{"compound": "Mn2Ir4TlAl", "space_group": "P4/mmm", "method": "rVV10", "remark": "not the ground state", "ΔHf [eV per atom]": -0.14}
{"compound": "SrAg2SeTe", "space_group": "P3m1", "system": "+3% biaxial strain in the (10-10) plane, other dimensions held", "method": "r²SCAN", "total energy per atom referenced to zero strain [meV per atom]": 15.15, "avg. in-plane stress (+ = tension) [GPa]": 2.786}
{"compound": "VNi2Si3", "space_group": "P-4m2", "method": "PBEsol", "DOS within ~0.4 eV of EF [states/eV per atom]": 0.662}
{"compound": "Ga₂SnTe", "space_group": "I-42d, no. 122", "system": "+3% axial strain along [100] at fixed cross-section", "method": "r²SCAN", "average nearest-neighbor distance ⟨dNN⟩ [Å]": 2.682, "minimum first-shell distance around Te [Å]": 2.783, "distance from Te to its farthest first-shell neighbor [Å]": 2.792}
{"compound": "Cu2ZnSnSe2Te2", "space_group": "C2", "system": "+2.25% uniaxial strain along [001], other dimensions held", "method": "LDA", "DOS within ~0.2 eV of EF [states/eV per atom]": 0.119}
{"compound": "MnCoPd₂Ge₈", "space_group": "I4mm, no. 107", "method": "PBEsol", "remark": "not the ground state", "ΔHf [eV per atom]": -0.02}
{"compound": "Sr2LaRuO6", "space_group": "P4/mmm", "method": "r²SCAN", "remark": "doubtful", "DOS within ~0.2 eV of EF [states/eV per atom]": 0.222, "spin polarization around the Fermi energy [%]": -29.88}
{"compound": "TlSrF₃", "space_group": "Pm-3m, no. 221", "method": "PBEsol", "remark": "doubtful: two programs disagree under PBEsol", "ΔHf [eV per atom]": -2.90}
{"compound": "BaCaHgAs2", "space_group": "Cmc21", "method": "BLYP", "harmonic average of the effective mass of holes over crystal directions [m₀]": 0.152}
{"compound": "RhCo₇", "space_group": "Fm-3m, no. 225", "method": "PBEsol", "ΔHf [eV per atom]": 0.05}
{"compound": "Li₄SnSiS₆", "space_group": "P1, no. 1", "system": "+4.5% axial strain along [100] at fixed cross-section", "method": "HSE06", "calculated electronic band gap [eV]": 3.45}
{"compound": "ZnGa₂Se₄", "space_group": "Fd-3m, no. 227", "system": "-4.5% [110] uniaxial strain", "method": "PET-OMat-S (machine-learned potential)", "volume [Å³ per atom]": 22.4}